Computed values

We ran r2SCAN on AuAg3Ca3 [R-3] and found that its total DOS at the Fermi energy calculated with SOC is 0.39 per eV per atom.
When SrCaAu [Pnma] is calculated with r2SCAN, the total DOS at the Fermi energy calculated with SOC is 0.71 per eV per atom.
When La3PtCu [C2/m] is calculated with r2SCAN, the total DOS at the Fermi energy calculated with SOC is 0.87 per eV per atom and the spin-orbit-corrected cohesive energy E_coh is 4.66 eV per atom.
We ran r2SCAN on Pd3PtSb2 [Cmc21] and found that its total DOS at the Fermi energy calculated with SOC is 0.23 per eV per atom.
When Pt8MoV2 [C2/m] is calculated with r2SCAN, the total DOS at the Fermi energy calculated with SOC is 0.73 per eV per atom.
When SnInHf4 [Cmmm] is calculated with r2SCAN, the total DOS at the Fermi energy calculated with SOC is 0.41 per eV per atom.
When In3Nb4Ta2C3 [C2/c] is calculated with r2SCAN, the total DOS at the Fermi energy calculated with SOC is 0.42 per eV per atom.
When HfVPd6 [P4/mmm] is calculated with r2SCAN, the total DOS at the Fermi energy calculated with SOC is 0.27 per eV per atom.